Calculations on [001](110) slip in cubic niobium (Im-3m) with PBEsol on r²SCAN geometries (remark: not checked against measurements) yield a unstable stacking fault energy (relaxed only along the normal) of 1458 mJ/m².
With LDA on r²SCAN geometries, we obtain for [001](110) slip in cubic IrAl (Pm-3m) (remark: not checked against measurements; the true top may lie between two points) a unstable stacking fault energy (also relaxed sideways) of 774 mJ/m².
With HSE06 on r²SCAN geometries, we obtain for 1/3[1-100](0001) slip in hexagonal cadmium sulfide (P6_3mc) (glide set, ε∥ = +2% (biaxial, in the slip plane, tension positive)) (remark: not checked against measurements) a unstable stacking fault energy (relaxed only along the normal) of 555 mJ/m² and a fault energy after the whole slip (relaxed only along the normal) of 21.1 mJ/m².
With r²SCAN, we obtain for slip by 1/2[1-10] on (110) in AuAl2 (Fm-3m) (between atomic planes 2.13 Å apart) (remark: not checked against measurements) a unstable stacking fault energy (relaxed only along the normal) of 1424 mJ/m², a fraction of the slip at the energy's maximum (relaxed only along the normal) of 0.5 and a greatest restoring stress (relaxed only along the normal) of 10.91 GPa.
With r²SCAN, we obtain for 1/2[1-10](110) slip in cubic beryllium telluride (F-43m) (remark: not checked against measurements; the true top may lie between two points) a unstable stacking fault energy (also relaxed sideways) of 854 mJ/m² and a fraction of the slip at the energy's maximum (also relaxed sideways) of 0.5.
Calculations on [001](010) slip in orthorhombic copper germanide (Pmmn) (interplanar spacing at the slip plane 2.08 Å, lattice parameters b < c < a) with RPBE on r²SCAN geometries (remark: not checked against measurements) yield a unstable stacking fault energy (relaxed only along the normal) of 736 mJ/m².
Calculations on slip by 1/2[1-10] on (111) in Ru (Fm-3m) with RPBE on r²SCAN geometries (remark: not checked against measurements; the true top may lie between two points) yield a unstable stacking fault energy (also relaxed sideways) of 499 mJ/m².
Calculations on 1/2[1-10](110) slip in cubic aluminum arsenide (F-43m) with r²SCAN (remark: not checked against measurements) yield a unstable stacking fault energy (also relaxed sideways) of 1562 mJ/m² and a fraction of the slip at the energy's maximum (also relaxed sideways) of 0.5.
With HSE06 on r²SCAN geometries, we obtain for 1/3[-12-10](10-10) slip in hexagonal indium nitride (P6_3mc) (slip plane in the smaller of the interplanar spacings, 1.02 Å) (remark: not checked against measurements) a unstable stacking fault energy (also relaxed sideways) of 2154 mJ/m².
Calculations on 1/3[-12-10](10-10) slip in hexagonal gallium nitride (P6_3mc) (cut at d = 1.82 Å, in-plane biaxial strain ε∥ = +2% (tension positive)) with PBEsol on r²SCAN geometries (remark: not checked against measurements) yield a unstable stacking fault energy (relaxed only along the normal) of 2494 mJ/m².
Calculations on 1/2[1-10](110) slip in cubic silicon carbide (F-43m) with r²SCAN (remark: not checked against measurements) yield a unstable stacking fault energy (relaxed only along the normal) of 5384 mJ/m², a fraction of the slip at the energy's maximum (relaxed only along the normal) of 0.5 and a greatest restoring stress (relaxed only along the normal) of 56.00 GPa.
With PBEsol on r²SCAN geometries, we obtain for [100](001) slip in cubic nickel disilicide (Fm-3m) (slip between atomic layers 1.39 Å apart, 2% in-plane biaxial compression) (remark: not checked against measurements) a unstable stacking fault energy (relaxed only along the normal) of 1632 mJ/m².
Calculations on 1/2[1-10](111) slip in cubic indium arsenide (F-43m) (shuffle plane, n-type with a carrier density of 10×10²⁰ cm⁻³) with HSE06 on r²SCAN geometries (remark: not checked against measurements; the cell has little or no gap) yield a unstable stacking fault energy (also relaxed sideways) of 593 mJ/m².
With PBEsol on r²SCAN geometries, we obtain for [100](001) slip in cubic cobalt monosilicide (P2_13) (d = 1.28 Å between the atomic planes on either side of the cut) (remark: not checked against measurements) a unstable stacking fault energy (also relaxed sideways) of 1959 mJ/m².
With LDA on r²SCAN geometries, we obtain for 1/3[2-1-10](0001) slip in hexagonal beryllium oxide (P6_3mc) (shuffle set) (remark: not checked against measurements) a unstable stacking fault energy (relaxed only along the normal) of 2868 mJ/m².
Calculations on 1/3[-1-123](11-22) slip in hexagonal cadmium selenide (P6_3mc) (d = 1.39 Å between the atomic planes on either side of the cut) with HSE06 on r²SCAN geometries (remark: not checked against measurements) yield a unstable stacking fault energy (relaxed only along the normal) of 832 mJ/m².
With PBEsol on r²SCAN geometries, we obtain for [100](001) slip in cubic cobalt disilicide (Fm-3m) (cut at d = 1.29 Å, normal strain ε⊥ = −3% (tension positive), with the work term of the constant normal stress included) (remark: not checked against measurements) a unstable stacking fault energy (also relaxed sideways) of 2139 mJ/m².
Calculations on 1/3[-12-10](10-10) slip in hexagonal gallium arsenide (P6_3mc) (slip plane in the smaller of the interplanar spacings, 1.15 Å) with PBEsol on r²SCAN geometries (remark: not checked against measurements) yield a unstable stacking fault energy (also relaxed sideways) of 1605 mJ/m².
With PBEsol on r²SCAN geometries, we obtain for 1/6[11-2](111) slip in cubic zinc selenide (F-43m) (glide set, p = 2×10²⁰ cm⁻³) (remark: not checked against measurements) a unstable stacking fault energy (relaxed only along the normal) of 712 mJ/m² and a fault energy after the whole slip (relaxed only along the normal) of 19.3 mJ/m².
With r²SCAN, we obtain for 1/6[-1-12](111) slip in cubic magnesium oxide (Fm-3m) (remark: not checked against measurements) a unstable stacking fault energy (relaxed only along the normal) of 1690 mJ/m², a fraction of the slip at the energy's maximum (relaxed only along the normal) of 0.94, a greatest restoring stress (relaxed only along the normal) of 17.16 GPa and a fault energy after the whole slip (relaxed only along the normal) of 1689 mJ/m².
Calculations on slip by 1/2[1-10] on (111) in C (Fd-3m) (in the shuffle set, under 2% tensile biaxial strain in the plane) with LDA on r²SCAN geometries (remark: not checked against measurements) yield a unstable stacking fault energy (also relaxed sideways) of 9175 mJ/m².
Calculations on slip by [001] on (010) in SnO2 (P42/mnm) (between atomic planes 0.92 Å apart) with HSE06 on r²SCAN geometries (remark: not checked against measurements) yield a unstable stacking fault energy (relaxed only along the normal) of 3387 mJ/m².
With PBEsol on r²SCAN geometries, we obtain for slip by [010] on (101) in NiSi (Pnma) (between atomic planes 1.36 Å apart, axes b < a < c) (remark: not checked against measurements) a unstable stacking fault energy (also relaxed sideways) of 1444 mJ/m².
With RPBE on r²SCAN geometries, we obtain for slip by 1/3[-12-10] on (10-11) in Zr (P63/mmc) (remark: not checked against measurements) a unstable stacking fault energy (also relaxed sideways) of 606 mJ/m².
With HSE06 on r²SCAN geometries, we obtain for slip by 1/2[1-10] on (111) in InP (F-43m) (in the shuffle set, under 2% compressive biaxial strain in the plane) (remark: not checked against measurements) a unstable stacking fault energy (also relaxed sideways) of 899 mJ/m².
With r²SCAN, we obtain for slip by 1/3[11-20] on (0001) in MoC (P-6m2) (remark: not checked against measurements) a unstable stacking fault energy (also relaxed sideways) of 2231 mJ/m² and a fraction of the slip at the energy's maximum (also relaxed sideways) of 0.3.
With RPBE on r²SCAN geometries, we obtain for slip by 1/3[11-20] on (0001) in WC (P-6m2) (remark: not checked against measurements) a unstable stacking fault energy (relaxed only along the normal) of 4163 mJ/m².
Calculations on 1/2[1-10](111) slip in cubic boron arsenide (F-43m) (on the shuffle plane, hole density nh = 10×10²⁰ /cm³ (free carriers)) with r²SCAN (remark: not checked against measurements) yield a unstable stacking fault energy (relaxed only along the normal) of 3072 mJ/m², a fraction of the slip at the energy's maximum (relaxed only along the normal) of 0.5 and a greatest restoring stress (relaxed only along the normal) of 31.67 GPa.
Calculations on slip by 1/6[11-2] on (111) in ZnS (F-43m) (in the glide set, under 3% tensile strain along the plane's normal, counting the work against that constant stress) with r²SCAN (remark: not checked against measurements) yield a unstable stacking fault energy (relaxed only along the normal) of 675 mJ/m², a fraction of the slip at the energy's maximum (relaxed only along the normal) of 0.5, a greatest restoring stress (relaxed only along the normal) of 10.31 GPa and a fault energy after the whole slip (relaxed only along the normal) of 6.2 mJ/m².
With r²SCAN, we obtain for 1/6[11-2](111) slip in cubic gallium phosphide (F-43m) (glide-set plane, n-type with a carrier density of 10×10²⁰ cm^-3) (remark: not checked against measurements) a unstable stacking fault energy (relaxed only along the normal) of 1391 mJ/m², a fraction of the slip at the energy's maximum (relaxed only along the normal) of 0.5, a greatest restoring stress (relaxed only along the normal) of 20.69 GPa and a fault energy after the whole slip (relaxed only along the normal) of 32.6 mJ/m².
With RPBE on r²SCAN geometries, we obtain for [100](010) slip in orthorhombic Ag3Sn (Pmmn) (interplanar spacing at the slip plane 2.40 Å, lattice parameters b < c < a) (remark: not checked against measurements) a unstable stacking fault energy (relaxed only along the normal) of 310 mJ/m².
With r²SCAN, we obtain for [001](110) slip in cubic cobalt aluminide (Pm-3m) (εzz = +3% (z ∥ plane normal), enthalpy at the corresponding fixed σzz) (remark: not checked against measurements) a unstable stacking fault energy (relaxed only along the normal) of 1867 mJ/m², a fraction of the slip at the energy's maximum (relaxed only along the normal) of 0.5 and a greatest restoring stress (relaxed only along the normal) of 20.89 GPa.